Simulation summary

DFT (PBE) run on AgCdInI₆ in C2 finished: volumetric mass density = 2.41 g/cc, atomization energy per atom = 1.98 eV atom⁻¹
r²SCAN+rVV10 run on Ba₃NiO₅ in I4/mcm finished: volumetric mass density = 6.07 g/cc, energy relative to the most stable decomposition products = 75 meV/atom, atomization energy per atom = 5.18 eV atom⁻¹, density of states at the Fermi level = 0.38 per eV per atom
r2SCAN meta-GGA run on PtCuAl in P2/m finished: volumetric mass density = 11.72 g/cc, atomization energy per atom = 5.04 eV atom⁻¹, density of states at the Fermi level = 0.303 per eV per atom
DFT (PBE) run on SrFe2P2 in I4/mmm finished: volumetric mass density = 5.24 g/cc, energy relative to the most stable decomposition products = -120 meV/atom, atomization energy per atom = 4.53 eV atom⁻¹, density of states at the Fermi level = 0.51 per eV per atom